Calculated properties

When the (100) surface plane of orthorhombic Ga$_2$Ba$_5$ (Ibam) is calculated with r2SCAN+rVV10, the workfunction is 2.36 eV.
When the (001) surface plane of monoclinic Hf$_8$C$_2$O (C2/m) is calculated with DFT-r2SCAN, the workfunction is 4.00 eV.
When the (100) surface plane of orthorhombic Zr$_2$Se (Pnnm) is calculated with r2SCAN+rVV10, the workfunction is 3.92 eV.
When the (111) surface plane of orthorhombic Fe$_2$SiB$_2$ (Cmmm) is calculated with DFT-r2SCAN, the workfunction is 4.73 eV.
We ran DFT-r2SCAN on the (230) surface plane of orthorhombic W$_2$HfB$_3$ (Pnma) and found that its workfunction is 4.39 eV.
We ran DFT-r2SCAN on the (100) surface plane of orthorhombic Ni$_4$ScSi (Cccm) (no spin) and found that its workfunction is 4.47 eV.
When the (110) surface plane of cubic Al$_2$RhLi (Fm$\bar{3}$m) is calculated with r2SCAN+rVV10, the workfunction is 4.22 eV.
When the (114) surface plane of orthorhombic Y$_3$Ge$_8$ (Immm) is calculated with DFT-r2SCAN, the workfunction is 3.97 eV.